DFT results

According to HSE06, the polar Pca2₁ phase of Hf0.5Zr0.5O2 with 3.12 cat.% Y and F on 1.56% of anion sites (0 GPa, Zr16Hf15YO63F quasirandom supercell, single configuration, single domain, 1-axis on the long axis, 3-axis on the polarization vector as defined from cubic fluorite) (remark: not checked against measurements) has a piezoelectric strain coefficient d33 of -1.6 pm/V, a piezoelectric strain coefficient d31 of -4.0 pm/V, a piezoelectric strain coefficient d32 of -2.0 pm/V, a piezoelectric strain coefficient d15 of -3.7 pm/V, a piezoelectric strain coefficient d24 of 6.2 pm/V and a d33,f of a substrate-clamped film along the c axis of -3.28 pm/V.